Compound, Symmetry, Functional, Result, lab value
Ba2CaAs2, Cmc21, DFT (PBEsol), hole mass (harmonic mean over directions) 0.450 m_e, -
tetragonal Cu2BeI4, I-42m, DFT (PBEsol), hole mass (harmonic mean over directions) 0.604 m_e; shear modulus (Hill average) 14.05 GPa; Young's modulus (Hill average) 35.92 GPa; elastic constant C11 38.49 GPa; elastic constant C12 16.90 GPa, -
chalcopyrite GaCuS2, I-42d, r2SCAN meta-GGA, hole mass (harmonic mean over directions) 0.464 m_e, hole mass 0.69 m_e (chalcopyrite)
tetragonal Zn2SiTe4, I-42m, DFT (PBEsol), hole mass (harmonic mean over directions) 0.260 m_e; shear modulus (Hill average) 18.86 GPa; Young's modulus (Hill average) 47.52 GPa; elastic constant C11 52.06 GPa; elastic constant C12 15.67 GPa, -